Computed values

When neutral H in an interstitial position in gold [Fm-3m] (pure-element reservoirs, 27-atom supercell) is calculated with DFT-PBE (remark: doubtful: it includes the strain energy of another functional's geometry), the energy of formation is 1.12 eV.

When the neutral Ta vacancy in Mo1 S3 Se1 Ta1 [P3m1] (pure-element reservoirs, 24-atom supercell) is calculated with DFT (r2SCAN) (remark: doubtful: it includes the strain energy of another functional's geometry), the energy of formation is 4.12 eV.

We ran DFT (r2SCAN) on a neutral C vacancy in TaNbCN [R3m] (28-atom cell, from the pure elements) (remark: doubtful: it includes the strain energy of another functional's geometry) and found that its energy of formation is 0.69 eV.

When the neutral Li vacancy in lithium bromide [I4/mmm] (Br-rich chemical potentials, 32 atoms per supercell, biaxial ε_∥ = +2% in (001)) is calculated with DFT (LDA), the energy of formation is 0.47 eV.

When a neutral H interstitial in TiTaMo2Si8 [C222] (24-atom cell, from the pure elements) is calculated with revTPSS (remark: doubtful: it includes the strain energy of another functional's geometry), the energy of formation is 1.25 eV.

When neutral B in an interstitial position in N2 V1 W1 [P63/mmc] (pure-element reservoirs, 32-atom supercell) is calculated with DFT-PBE, the energy of formation is 3.84 eV.

When the neutral Co vacancy (site 3 of 3) in Co5 Fe6 Ni1 [Pmmm] (pure-element reservoirs, 24-atom supercell) is calculated with PET-OMat-S (machine-learned potential), the energy of formation is 1.52 eV.

When a neutral Hf-on-Bi antisite in Bi1 Hf1 Pt1 [I4mm] (pure-element reservoirs, 27-atom supercell) is calculated with PET-OMat-S (machine-learned potential), the energy of formation is -0.65 eV.

When the neutral Cd vacancy in Cd1 Cs1 Se3 Y1 [Cmcm] (pure-element reservoirs, 36-atom supercell) is calculated with PW91 (remark: doubtful: it includes the strain energy of another functional's geometry), the energy of formation is 2.85 eV.

We ran PET-OMat-S (machine-learned potential) on a neutral S vacancy in a sheet of WS2 (36-atom cell, S-rich) and found that its energy of formation is 3.00 eV.

We ran DFT (r2SCAN) on a neutral Ga-on-Al antisite in Al1 As3 Ga2 [P21] (pure-element reservoirs, 24-atom supercell) and found that its energy of formation is 0.36 eV.

When neutral O in an interstitial position in C1 Si2 [P3m1] (24-atom supercell, C-rich conditions) is calculated with DFT (r2SCAN) (remark: doubtful: it includes the strain energy of another functional's geometry), the energy of formation is -3.95 eV.